Formula & Symmetry & Functional & Result \\
\hline
orthorhombic GeO2 & Pna21 & r2SCAN & elastic constant (C11) 45.5 GPa; elastic constant (C12) 12.4 GPa; elastic constant (C13) 5.3 GPa; elastic constant (C22) 39.1 GPa; elastic constant (C23) 8.6 GPa; elastic constant (C33) 52.8 GPa \\
rhombohedral Au4GeP10 & R3m & r2SCAN & elastic constant (C11) 161 GPa; elastic constant (C12) 68.7 GPa; elastic constant (C13) 45.7 GPa; elastic constant (C33) 187 GPa; elastic constant (C44) 42.2 GPa; elastic constant (C14) 14.8 GPa \\
orthorhombic FeCo2Pt6 & Fmmm & r2SCAN & elastic constant (C11) 323 GPa; elastic constant (C12) 176 GPa; elastic constant (C13) 222 GPa; elastic constant (C22) 327 GPa; elastic constant (C23) 175 GPa; elastic constant (C33) 325 GPa \\
tetragonal TiNbPd2 & P4/mmm & r2SCAN & elastic constant (C11) 318 GPa; elastic constant (C12) 92.5 GPa; elastic constant (C13) 141 GPa; elastic constant (C33) 292 GPa; elastic constant (C44) 95.2 GPa; elastic constant (C66) 22.3 GPa \\
Y5Ge2Sb2 & Cmce & r²SCAN+rVV10 & elastic constant (C11) 154 GPa; elastic constant (C12) 36.6 GPa; elastic constant (C13) 37.2 GPa; elastic constant (C22) 132 GPa; elastic constant (C23) 28.7 GPa; elastic constant (C33) 131 GPa \\
monoclinic Sr2Au2Al & C2/m & r2SCAN & elastic constant (C46) 3.7 GPa \\
G-phase Cr6Ni16Si7 & - & r2SCAN & elastic constant (C11) 313 GPa; elastic constant (C12) 124 GPa; elastic constant (C44) 104 GPa \\
C16H16N6O8 & C2 & r²SCAN+rVV10 & elastic constant (C44) 9.5 GPa; elastic constant (C55) 5.7 GPa; elastic constant (C66) 1.5 GPa; elastic constant (C15) 2.9 GPa; elastic constant (C25) 3.2 GPa; elastic constant (C35) -1.7 GPa \\
Nd4PdO7 & P-1 & r2SCAN & elastic constant (C44) 60.4 GPa; elastic constant (C55) 77.0 GPa; elastic constant (C66) 58.6 GPa; elastic constant (C14) -1.8 GPa; elastic constant (C15) 15.3 GPa; elastic constant (C16) 5.4 GPa \\
orthorhombic Ag4AuGa & Amm2 & r2SCAN & elastic constant (C44) 21.5 GPa; elastic constant (C55) 14.3 GPa; elastic constant (C66) 25.5 GPa \\
monoclinic Sr2In2Bi2P & C2/m & r²SCAN+rVV10 & elastic constant (C44) 23.2 GPa; elastic constant (C55) 21.7 GPa; elastic constant (C66) 9.4 GPa; elastic constant (C15) 14.2 GPa; elastic constant (C25) -7.5 GPa; elastic constant (C35) -6.5 GPa \\
orthorhombic Sr3MgCu3 & Cmcm & r2SCAN & elastic constant (C44) 15.6 GPa; elastic constant (C55) 19.7 GPa; elastic constant (C66) 22.0 GPa \\
SrLa2TeO7 & P21/c & r2SCAN & elastic constant (C44) 48.5 GPa; elastic constant (C55) 64.9 GPa; elastic constant (C66) 67.0 GPa; elastic constant (C15) -2.5 GPa; elastic constant (C25) -5.5 GPa; elastic constant (C35) -16.5 GPa \\
monoclinic C4H14O8P2Zn & C2/c & r²SCAN+rVV10 & elastic constant (C44) 13.7 GPa; elastic constant (C55) 14.8 GPa; elastic constant (C66) 8.6 GPa; elastic constant (C15) -23.1 GPa; elastic constant (C25) -5.3 GPa; elastic constant (C35) -4.1 GPa \\
rhombohedral Sc2SbTe & R-3m & r²SCAN+rVV10 & elastic constant (C11) 123 GPa; elastic constant (C12) 37.1 GPa; elastic constant (C13) 50.4 GPa; elastic constant (C33) 106 GPa; elastic constant (C44) 57.2 GPa; elastic constant (C14) 20.2 GPa \\
orthorhombic CaCuGe & Pnma & r2SCAN & elastic constant (C11) 98.7 GPa; elastic constant (C12) 32.0 GPa; elastic constant (C13) 41.4 GPa; elastic constant (C22) 161 GPa; elastic constant (C23) 49.1 GPa; elastic constant (C33) 127 GPa \\
triclinic C7H9AgF4O4S2 & P-1 & r²SCAN+rVV10 & elastic constant (C45) 0.3 GPa; elastic constant (C46) -2.4 GPa; elastic constant (C56) -0.8 GPa \\
monoclinic La3In3Al & C2/m & r2SCAN & elastic constant (C11) 86.6 GPa; elastic constant (C12) 45.2 GPa; elastic constant (C13) 24.4 GPa; elastic constant (C22) 80.4 GPa; elastic constant (C23) 41.8 GPa; elastic constant (C33) 93.6 GPa \\
tetragonal MgHgSi2P4 & I-4 & r2SCAN & elastic constant (C16) -1.8 GPa \\
Ca8In2Sn & C2/m & r2SCAN & elastic constant (C44) 26.4 GPa; elastic constant (C55) 10.8 GPa; elastic constant (C66) 22.9 GPa; elastic constant (C15) -6.8 GPa; elastic constant (C25) -0.4 GPa; elastic constant (C35) 1.4 GPa \\
monoclinic Mg3Zr2NbN6 & C2/m & r2SCAN & elastic constant (C44) 126 GPa; elastic constant (C55) 166 GPa; elastic constant (C66) 161 GPa; elastic constant (C15) -2.8 GPa; elastic constant (C25) 14.7 GPa; elastic constant (C35) 38.3 GPa \\
triclinic Ce2Ge3O9 & P-1 & r²SCAN+U & elastic constant (C45) 1.0 GPa; elastic constant (C46) 8.4 GPa; elastic constant (C56) 1.7 GPa \\
orthorhombic RbSm2CuSe4 & Cmcm & r²SCAN+rVV10 & elastic constant (C11) 101 GPa; elastic constant (C12) 33.8 GPa; elastic constant (C13) 24.4 GPa; elastic constant (C22) 72.1 GPa; elastic constant (C23) 37.1 GPa; elastic constant (C33) 88.3 GPa \\
inverse spinel MgIn2O4 & Imma & r2SCAN & elastic constant (C11) 237 GPa; elastic constant (C12) 86.1 GPa; elastic constant (C13) 130 GPa; elastic constant (C22) 265 GPa; elastic constant (C23) 135 GPa; elastic constant (C33) 202 GPa \\